Calculations on a surface Si atom (bonded to 3 Si, and to O of the adsorbate; 0.4 Å below the adsorbate-free surface's top heavy atom; one of 2 alike) beside intact adsorbed MoO2Cl2 on bare Si(100) p(2×2) surface with tilted dimers (θ = 0.85 nm⁻²) with r²SCAN on r²SCAN+rVV10 geometries (remark: at best metastable, as a reacted form is lower) yield a Bader atomic charge q(Si) in the electronic ground state of 0.58 e, a Bader charge of Si with the core hole (hole charge included) of -0.28 e and a CLS_max − CLS_min for Si 2p3/2 over like atoms (initial state) of 0.21 eV.